compound	system	functional	remark	binding energy per atom against isolated adatoms (positive if bound) [eV]	energy to detach one atom as an isolated adatom [eV]	energy per atom relative to the bulk metal [eV]	binding energy per atom against free atoms (positive if bound) [eV]
Rh3 cluster adsorbed on clean GaN(10-10)	putative global minimum, unreacted with the surface	rev-vdW-DF2	the same calculation in r2SCAN+rVV10 missed its lab check	0.93	1.16	1.76	4.35